Simulation summary

Q: What does DFT-LDA give for Li2GeBr4 (space group I4/mmm)?
A: The effective mass of electrons is 0.17 m₀.